InGa₃Al₄N₈ in P3m1 by PBEsol → lowest optical phonon frequency at Γ (imaginary shown as negative) 56.87 cm-1, average lattice thermal conductivity at room temperature 92.27 W/(m K), phonon thermal conductivity perpendicular to the c-axis at room temperature 119.9 W/(m K), lattice thermal conductivity parallel to c (300 K) 37.04 W/(m K), directionally averaged lattice thermal conductivity at room temperature without isotope scattering 96.46 W/(m K)
CaSnO₃ in R3c by SevenNet-0+D3(BJ) (machine-learned potential) → lowest optical phonon frequency at Γ (imaginary shown as negative) 159.5 cm-1
L12 Ni3Fe in Pm-3m, +1.2% biaxial strain in the (001) plane by MACE-MPA-0 (machine-learned potential) → lowest optical phonon frequency at Γ (imaginary shown as negative) 183.1 cm-1
antiperovskite Mg₃NBi, under 10 GPa by PBEsol → lowest optical phonon frequency at Γ (imaginary shown as negative) 168.0 cm-1, average lattice thermal conductivity at room temperature 10.23 W/(m K), directionally averaged lattice thermal conductivity at room temperature without isotope scattering 10.56 W/(m K)